First-principles data

Crystal; Space group; Case; Method; Remark; Result
Ni₈Al; I4/mmm; -; PBEsol; -; "mean density of states in a window of roughly ±0.2 eV centred on EF 1.345 states/eV per atom; spin polarization P close to the Fermi level -55.62 %; modulus of rigidity (Hill average) 100.3 GPa; polycrystalline Young's modulus (Hill) 261.1 GPa; single-crystal elastic constant C11 385.0 GPa; single-crystal elastic constant C12 92.71 GPa"
RuIr2Cu2Al4; I-4m2; (100) surface, 8.1 Å film; PBEsol; -; mean density of states in a window of roughly ±0.2 eV centred on EF 0.674 states/eV per atom
SrHg₃ (0001); P6₃/mmc; film 7.6 angstroms in thickness; r2SCAN; doubtful; mean density of states in a window of roughly ±0.2 eV centred on EF 0.704 states/eV per atom
NiPt; -; slab model of the (001) surface, around 8 angstroms thick, outermost nickel swapped out for iron; GAM; -; "mean density of states in a window of roughly ±0.2 eV centred on EF 0.913 states/eV per atom; spin polarization P close to the Fermi level -63.41 %; largest local magnetic moment (spin contribution) 3.338 Bohr magnetons"
RuPdGa₂; -; slab model of the (110) surface, around 9 angstroms thick, outermost gallium swapped out for indium; HISS; -; mean density of states in a window of roughly ±0.2 eV centred on EF 0.264 states/eV per atom
SrScAs (1 0 0); P4/nmm; film 19.1 angstroms in thickness; HSE06; -; mean density of states in a window of roughly ±0.2 eV centred on EF 0.485 states/eV per atom
Ti₃Ru₂Pt (1 0 1); P4/mmm; film 8.8 angstroms in thickness; HSE06; -; mean density of states in a window of roughly ±0.2 eV centred on EF 0.417 states/eV per atom
LaPtPdIn; R3m; -; PBEsol; -; "mean density of states in a window of roughly ±0.2 eV centred on EF 0.507 states/eV per atom; average vF 5.631 10⁵ m/s; modulus of rigidity (Hill average) 34.28 GPa; polycrystalline Young's modulus (Hill) 91.38 GPa; single-crystal elastic constant C11 163.4 GPa; single-crystal elastic constant C12 86.14 GPa"
BaFeRhAs₂ (1 0 0); I4̄m2; film 6.0 angstroms in thickness; mTASK; -; "mean density of states in a window of roughly ±0.2 eV centred on EF 0.296 states/eV per atom; spin polarization P close to the Fermi level 4.34 %; largest local magnetic moment (spin contribution) 3.132 Bohr magnetons"
ScZr₄N₅; -; slab model of the (110) surface, approx. thickness: 10 Å, orientation: {210} (parent cubic basis); HSE06; -; mean density of states in a window of roughly ±0.2 eV centred on EF 0.274 states/eV per atom
MnRh5In4; P4/mmm; (101) surface, 12.4 Å film; PBEsol; -; "mean density of states in a window of roughly ±0.2 eV centred on EF 0.551 states/eV per atom; spin polarization P close to the Fermi level 12.39 %; largest local magnetic moment (spin contribution) 3.723 Bohr magnetons"
Rh2Pt; I4/mmm; (101) surface, 10.5 Å film; rev-vdW-DF2; -; mean density of states in a window of roughly ±0.2 eV centred on EF 1.615 states/eV per atom
C40 VSi₂ (112̄0); -; film 9.8 angstroms in thickness; r2SCAN+D3(BJ); -; mean density of states in a window of roughly ±0.2 eV centred on EF 0.608 states/eV per atom
Ti₅Se₄ (0 0 1); I4/m; film 6.9 angstroms in thickness; r2SCAN; -; mean density of states in a window of roughly ±0.2 eV centred on EF 1.036 states/eV per atom
YCo₂Ga₂ (1 0 0); I4/mmm; film 8.0 angstroms in thickness; HSEsol; -; mean density of states in a window of roughly ±0.2 eV centred on EF 0.532 states/eV per atom
Au₂Cu (0 0 1); I4/mmm; film 11.4 angstroms in thickness; TASK; doubtful; mean density of states in a window of roughly ±0.2 eV centred on EF 0.225 states/eV per atom
NiAs-type NbS; P63/mmc; (11-20) surface, 8.1 Å film; r2SCAN; -; mean density of states in a window of roughly ±0.2 eV centred on EF 0.770 states/eV per atom
Sc3Pd7; C2/m; (100) surface, 21.1 Å film; r2SCAN+SOC; -; mean density of states in a window of roughly ±0.2 eV centred on EF 0.344 states/eV per atom
MoCo₂ (0 0 1); Cmcm; film 10.2 angstroms in thickness; WC; -; "mean density of states in a window of roughly ±0.2 eV centred on EF 1.209 states/eV per atom; spin polarization P close to the Fermi level -20.95 %; largest local magnetic moment (spin contribution) 0.956 Bohr magnetons"
PtNi2CuAl4; P4mm; (110) surface, 4.1 Å film; SG4; -; mean density of states in a window of roughly ±0.2 eV centred on EF 0.384 states/eV per atom
Mg2LaZn2Sn2; R-3m; -; HSE06; -; mean density of states in a window of roughly ±0.2 eV centred on EF 0.227 states/eV per atom
VMn₂Al₅ (1 0 0); I4/mmm; film 3.8 angstroms in thickness; PBEsol; doubtful; "mean density of states in a window of roughly ±0.2 eV centred on EF 0.794 states/eV per atom; spin polarization P close to the Fermi level 18.92 %; largest local magnetic moment (spin contribution) 2.830 Bohr magnetons"
CaHf₂Ir₂ (1 0 0); I4/mmm; film 8.8 angstroms in thickness; optB86b-vdW; -; mean density of states in a window of roughly ±0.2 eV centred on EF 0.840 states/eV per atom
TiNi4Al5; P4/mmm; (110) surface, 8.1 Å film; r2SCAN; -; mean density of states in a window of roughly ±0.2 eV centred on EF 0.546 states/eV per atom